a Si dangling bond (backed by three O) with added F near the interface of SiO2 on Si(001) (model 4), 3.3 Å into the amorphous SiO2 from interface 1 by HISS (remark: one site in one model; shallow levels aren't counted; a lower structure may be missing) → stable charge across the gap of Si 0.00 e
Si dangling bond (backed by two Si and one O) with P in place of the Si near the interface of La-doped HfO2/SiO2 on Si(001), depth 0.4 Å in the Si, lower (001) face against SiO$_{2}$, interface 4 by r2SCAN (remark: one site in one model; shallow levels aren't counted) → stable charge across the gap of Si 0.00 e